First-principles data

Crystal  Space group  Case  Functional  Remark  Result
orthorhombic TiSi (titanium monosilicide)  Pnma, no. 62  freestanding nanowire (growth direction [010], diameter 0.45 nm), 4 atoms/cell, cell formula Ti2Si2  RPBE on rescaled r2SCAN geometries  a lower magnetic state may have been missed  largest local magnetic moment on any atom 1.12 μB; minimum atomic magnetic moment m_min (negative when opposite to the largest moment) 0.00 μB; sum of local magnetic moments per 4-atom cell 2.24 μB
hexagonal VSi2 (vanadium disilicide)  P6222, no. 180  freestanding nanowire (growth direction [2-1-10], diameter 0.46 nm), 6 atoms/cell, cell formula V2Si4  RPBE on rescaled r2SCAN geometries  its moments gain little, and may vanish with more k-points  largest local magnetic moment on any atom 1.45 μB; minimum atomic magnetic moment m_min (negative when opposite to the largest moment) -1.45 μB; sum of local magnetic moments per 6-atom cell 0.00 μB
tetragonal TiAl (titanium monoaluminide)  P4/mmm, no. 123  freestanding 0.23 nm (111) film, hkl in the 4-atom cell basis, number of atomic layers = 1  DFT (r2SCAN)  magnetic here, unlike the bulk, perhaps spuriously  largest local magnetic moment on any atom 1.44 μB; minimum atomic magnetic moment m_min (negative when opposite to the largest moment) 0.00 μB; sum of local magnetic moments per 2-atom cell 1.44 μB
cubic Ir (iridium)  Fm-3m, no. 225  freestanding nanowire (growth direction [100], diameter 0.84 nm), 15 atoms per period  PBEsol on rescaled r2SCAN geometries  the relaxation wasn't fully converged; functionals differ widely on its moments  largest local magnetic moment on any atom 0.00 μB
hexagonal Ru (elemental ruthenium)  P63/mmc, no. 194  freestanding nanowire (growth direction [2-1-10], diameter 0.8 nm), 10 atoms per period  PBEsol on rescaled r2SCAN geometries  functionals differ widely on its moments  largest local magnetic moment on any atom 0.00 μB
hexagonal Co (cobalt metal)  P63/mmc, no. 194  freestanding nanowire (growth direction [0001], diameter 0.85 nm), 22 atoms per period  DFT (PBEsol)  a lower magnetic state may have been missed  largest local magnetic moment on any atom 1.91 μB; minimum atomic magnetic moment m_min (negative when opposite to the largest moment) 1.61 μB; sum of local magnetic moments per 22-atom cell 38.94 μB
TiN  Fm-3m  free-standing 0.75 nm diameter [110] nanowire, 14 atoms per repeat, as Ti7N7  PBEsol on rescaled r2SCAN geometries  -  largest local magnetic moment on any atom 0.55 μB; minimum atomic magnetic moment m_min (negative when opposite to the largest moment) -0.02 μB; sum of local magnetic moments per 14-atom cell 1.35 μB
cubic Rh (elemental rhodium)  Fm-3m, no. 225  freestanding 0.76 nm (100) film, 4 monolayers  PBEsol on rescaled r2SCAN geometries  functionals differ widely on its moments  largest local magnetic moment on any atom 0.00 μB
cubic RuAl (ruthenium monoaluminide)  Pm-3m, no. 221  freestanding 0.63 nm (110) film, thickness: 3 atomic layers, adsorbate: O (ordered, top side only), coverage: 7.9 atoms/nm²  PBEsol on rescaled r2SCAN geometries  functionals differ widely on its moments  largest local magnetic moment on any atom 0.00 μB
tetragonal Al3Ti (titanium trialuminide)  I4/mmm, no. 139  freestanding 0.44 nm (101) film, D022 structure, 5 atomic layers, both faces Al-terminated and cut 0.87 Å above the next Al layer  DFT (r2SCAN)  magnetic here, unlike the bulk, perhaps spuriously; functionals differ widely on its moments  largest local magnetic moment on any atom 0.42 μB; minimum atomic magnetic moment m_min (negative when opposite to the largest moment) -0.02 μB; sum of local magnetic moments per 5-atom cell 0.36 μB
cubic CoSi (cobalt monosilicide)  P213, no. 198  freestanding 1.27 nm (111) film, 20 atomic layers thick, inequivalent surfaces, Co termination on top, cleaved 0.71 Å above the next Si plane  PBEsol on rescaled r2SCAN geometries  functionals differ widely on its moments  largest local magnetic moment on any atom 0.35 μB; minimum atomic magnetic moment m_min (negative when opposite to the largest moment) -0.05 μB; sum of local magnetic moments per 40-atom cell 2.95 μB
cubic Mo (molybdenum)  Im-3m, no. 229  freestanding 0.63 nm (100) film, 4 monolayers  RPBE on rescaled r2SCAN geometries  functionals differ widely on its moments  largest local magnetic moment on any atom 0.00 μB
cubic Ta (elemental tantalum)  Im-3m, no. 229  freestanding nanowire (growth direction [110], diameter 0.83 nm), 14 atoms per period  RPBE on rescaled r2SCAN geometries  functionals differ widely on its moments  largest local magnetic moment on any atom 0.00 μB
hexagonal TaN (tantalum(III) nitride)  P-6m2, no. 187  freestanding nanowire (growth direction [2-1-10], diameter 0.61 nm), 8 atoms/cell, cell formula Ta4N4  PBEsol on rescaled r2SCAN geometries  -  largest local magnetic moment on any atom 0.27 μB; minimum atomic magnetic moment m_min (negative when opposite to the largest moment) -0.27 μB; sum of local magnetic moments per 8-atom cell 0.00 μB
cubic NaCl (common salt)  Fm-3m, no. 225  (111) cleavage, cleaved between atomic layers 1.62 Å apart, one surface Na-terminated and the other Cl-terminated  DFT (r2SCAN)  may depend on the slab's thickness  maximum local magnetic moment at large rigid separation 0.22 μB
hexagonal Os (osmium)  P63/mmc, no. 194  freestanding nanowire (growth direction [10-10], diameter 0.95 nm), 24 atoms per period  PBEsol on rescaled r2SCAN geometries  functionals differ widely on its moments  largest local magnetic moment on any atom 0.07 μB; minimum atomic magnetic moment m_min (negative when opposite to the largest moment) 0.00 μB; sum of local magnetic moments per 24-atom cell 0.52 μB